Compound & Space group & Case & Functional & V/N [A^3/atom] \\
\hline
ZrNb$_{2}$WO$_{4}$(AsO$_{4}$)$_{4}$ & P4 & - & r2SCAN+rVV10 & 12.4 \\
Na$_{7}$CN$_{2}$ & C2/m & - & r²SCAN & 24.4 \\
Tb3Ge2ReO12 & I41/a & no spin & r²SCAN & 12.0 \\
HoScHg & Pnma & - & r²SCAN & 24.6 \\